DFT results

[DD-RSH-CAM] Al4Sb3As [#215], substitutional vanadium on the aluminum site, chemically ordered alloy (remark: this method missed its lab check on levels): zero phonon line (electron capture at charge 0) = 0.82 eV, relaxation energy (electron capture at charge 0) = 0.18 eV, mean phonon energy (electron capture at charge 0) = 26 meV, lower bound on the Huang Rhys factor (electron capture at charge 0) = 7.0, classical barrier to nonradiative capture (electron capture at charge 0) = 0.57 eV, emission peak if radiative (electron capture at charge 0) = 0.64 eV
[DD-RSH-CAM] luzonite Ga3AlAs4 [P-43m], Ta on Al's site, an ordered alloy: zero phonon line (electron capture at charge +1) = 1.20 eV, relaxation energy (electron capture at charge +1) = 0.10 eV, emission peak if radiative (electron capture at charge +1) = 1.10 eV, emission width at 300 K (electron capture at charge +1) = 0.17 eV